formula, case, functional, remark, result
non-crystalline SiO₂ with free OH at an areal density of 1.4 nm⁻², "etch step (*O)2SiF2 + HF(g) → (*O)SiF3 + *OH (HF breaking the Si-O back bond, with a neighbouring group of the surface as the proton's relay; once the site has reacted with 1 HF), at the Si that starts bonded to F at 1.58, F at 1.58, O at 1.59 and O at 1.61 Å, whose 1.61 Å bond breaks, 1.45 nm² cell", RPBE//r²SCAN+rVV10, "not checked against measurements; one patch of a glass that a learned potential made; one site of one small amorphous model; the surface is metastable, as it has a lower form", energy change on adsorption of the intact reactant (negative if bound) 0.05 eV
Ge(111) whose top-layer Ge atoms each carry one H, "etch step (*Ge)2GeI2 + HI(g) → (*Ge)GeI3 + *GeH (HI breaking the Ge-Ge back bond; once the site has reacted with 1 HI), 1.25 nm² cell", RPBE//r²SCAN+rVV10, not checked against measurements, energy of adsorption before the reaction step (negative if bound) 0.06 eV; ΔE from the separated reactants to the product 0.07 eV